First-principles data

compound & case & functional & remark & core-level Hf 4f7/2 binding energy (from the vacuum level of the adsorbate-free surface, calibrated to one measured line) [eV] \\
\hline
hydroxylated m-HfO$_2$($\bar{1}$11) slab with 2.3 singly coordinated and 2.3 bridge-bonded OH groups per nm² of surface & surface Hf atom (bonded to 6 O, and to Cl of the adsorbate; 1.6 Å below the adsorbate-free surface's top heavy atom; one of 3 alike) beside reacted Si2Cl6 (split into Cl5Si2 (on Hf and O) and Cl (on Hf)), coverage 0.76 per nm² & PBEsol ΔSCF on r2SCAN+rVV10 geometries & its lab check passed, but had no case like this; its calibration, in a metal, may not carry over; other products may be lower; less sure for a transition metal in a compound & 21.13 \\